Simulation summary

According to HISS, an In dangling bond (backed by two P and one O) with added OH near the interface of HfO2 on In-terminated InP(001) (1.0 Å from interface 2 on the InP side, bottom cation-terminated InP(001) surface in contact with HfO2) (remark: one site in one model; the site was built around H, so may be tight; a lower structure may be missing; the passivant also bonds to other atoms; its depth differs with its charge; not checked against measurements) has a ΔE_rxn for passivation against O2 and H2 molecules at a mid-gap E_F of InP (negative exothermic) of -2.21 eV and a H2O-based passivation reaction energy with 1/2 H2 by-product (negative if exothermic), Fermi energy at mid-gap of InP of 0.55 eV. According to DFT-HSE06, a Si dangling bond (backed by three C) with added OH near the interface of Al2O3 on 4H-SiC(0001) (4H-SiC(0001) Si-face/Al2O3, interface no. 1, 0.9 Å on the semiconductor side) (remark: one site in one model; the site was built around H, so may be tight; a lower structure may be missing; the passivant also bonds to other atoms; its depth differs with its charge; not checked against measurements) has a passivation reaction energy (negative if exothermic) exchanging atoms with O2 molecules and H2 molecules (Fermi level at mid-gap of 4H-SiC) of -4.47 eV and a passivation energy E_pass (H2O in, 1/2 H2 out, negative = exothermic) at midgap Fermi level of 4H-SiC of -1.86 eV.